DFT results

[r2SCAN] CdSnZnO3 (P2_1/m), (010) face, 8.8 Å film: CBM depth below vacuum = 4.1 eV
[r2SCAN] Zr4CuNi (I422): lattice parameter a = 6.568 angstrom, cell parameter along the c axis = 5.183 angstrom, crystal density = 7.235 g cm⁻³, mean nearest-neighbor separation = 2.720 angstrom, mean nearest-neighbour (NN) distance of nickel for a coordination number of 10 = 2.746 angstrom